At the SevenNet-0 (machine-learned potential) level, CoCu2Al4 (R-3m) shows a bulk modulus B of 120 GPa.
According to PET-MAD-S 1.6 (machine-learned potential), Rb2GeClBr3 (Immm) has a bulk modulus B of 19 GPa.
At the PET-OMat-S (machine-learned potential) level, NiRu3Co4Si3Ge (Pm) shows a bulk modulus B of 210 GPa.
At the PBEsol level, Ag2AlGaS4 (I-4) shows a bulk modulus B of 74 GPa.
According to SevenNet-l3i5 (machine-learned potential), Mg3IrCu2 (P-3m1) has a bulk modulus B of 98 GPa.
According to PET-OMat-S (machine-learned potential), AuBiTe (P213) has a bulk modulus B of 54 GPa.
According to r2SCAN, CoB (Pnma) has a bulk modulus B of 326 GPa.
According to MACE-MPA-0 (machine-learned potential), beta-Y2Si2O7 (C2/m) has a bulk modulus B of 133 GPa. In experiments on Y2Si2O7 (γ, P21/c), the bulk modulus is 112 GPa (ceramic).
At the PBEsol level, LaYbSe2S (Cmc21) shows a bulk modulus B of 70 GPa.
According to EAM (force field), Fe5CoPt4 (Pmmm) has a bulk modulus B of 193 GPa.
At the MACE-MPA-0 (machine-learned potential) level, Ni3In4 (C2/m) shows a bulk modulus B of 72 GPa.
According to r2SCAN, PbSn2SSe2 (Fmmm) has a bulk modulus B of 54 GPa.
At the MACE-MPA-0 (machine-learned potential) level, Ir4SnPb3 (Imm2) shows a bulk modulus B of 144 GPa.
According to SevenNet-l3i5 (machine-learned potential), Mg4NiCu2 (R-3m) has a bulk modulus B of 61 GPa.
According to PBEsol, BaPt2Zn2 (I4/mmm) has a bulk modulus B of 94 GPa.
According to HSE06, Sr3BiO6 (R-3) has a bulk modulus B of 81 GPa.
At the PBEsol level, SrAg2GaSn (Imm2) shows a bulk modulus B of 62 GPa.
At the PBEsol level, KGeH3 (P21/m) shows a bulk modulus B of 13 GPa.
At the MACE-MPA-0 (machine-learned potential) level, Al5As3PSb (Cm) shows a bulk modulus B of 78 GPa.
At the PET-OMat-S (machine-learned potential) level, TaWMo2P4 (P3m1) shows a bulk modulus B of 212 GPa.
According to MACE-MPA-0 (machine-learned potential), Hf6GaSb2 (P-62m) has a bulk modulus B of 122 GPa.
According to PET-OMAD-S (machine-learned potential), W3Mo5 (Pmm2) has a bulk modulus B of 273 GPa.
At the MEAM (force field) level, Co3Pt (I4/mmm) shows a bulk modulus B of 212 GPa.
At the PET-MAD-S 1.6 (machine-learned potential) level, Cs6K4AgAuBi4 (C2/m) shows a bulk modulus B of 14 GPa.